Computed values

With GGA-PBEsol, we obtain for the band of the Si-O stretch of OH bonded to Si (2 modes per cell) at the reacting site before the step Hf-O-H* + SiCl4 → Hf-O-SiCl3* + HCl (earlier: HfCl4 binds at O-H and loses Cl as HCl, then H2O replaces the grafted group's Cl with OH, releasing HCl (three times)) on hydroxylated α-cristobalite SiO₂(101) (single silanols, 4.9 OH/nm²) (cell covering 1.6 square nanometres) (remark: not checked against measurements; rough, from few k-points) an absolute IR intensity A per cell (E ∥ surface, both directions summed) of 180 km/mol.